First-principles data

| Formula | Space group | Case | Theory | Work function Φ [eV] |
|---|---|---|---|---|
| VGa3(100) surface | I4/mmm, No. 139 | thickness t = 3.7 Å | HSE06 | 4.5 |
| Sc4RhGa3 | - | (110) film, about 9 Å thick, with In for the outermost Ga | r²SCAN | 4.3 |